DFT results

With DFT (r2SCAN), we obtain for Al1 Cu1 Fe2 [I4/mmm] an iron site moment of 2.67 Bohr magnetons, a copper site moment of 0.04 Bohr magnetons and an aluminum site moment of -0.10 Bohr magnetons.
Calculations on Mn1 Ru2 Zr1 [P4/mmm] with DFT (r2SCAN) yield a zirconium site moment of -0.06 Bohr magnetons, a manganese site moment of 3.73 Bohr magnetons and a ruthenium site moment of -0.05 Bohr magnetons.